Simulation summary

Mg2Zn5S5Te2 (space group R3m, No. 160) was studied in r²SCAN, where its CBM effective mass equals 0.20 m_e. Within LDA, Sr2CaBN3 (space group P4/mmm) is found to have a CBM effective mass of 0.29 m_e.